Fm-3m Al(100) grown on Pnma SrHfO<sub>3</sub>(010) by r2SCAN+rVV10 (remark: this method failed a lab check: work of separation) -> work of separation per unit area 1.29 J/m^2
W(110) on Ti-ended CaTiO3(010) (orthorhombic perovskite structure) by r2SCAN+rVV10 with HSE06 band edges -> Schottky barrier to the conduction band 0.306 eV